Computed values

When atomic H adsorbed on Ir(211) precovered with 1.6 hfac per nm² (1.82 nm² cell, hfac: hexafluoroacetylacetonate) is calculated with RPBE//rev-vdW-DF2 (remark: the same calculation in rev-vdW-DF2 missed its lab check on clean surfaces; the clean surface's cell may differ in width), the coverage-induced change in adsorption energy from the clean surface (positive if weaker) is 0.05 eV.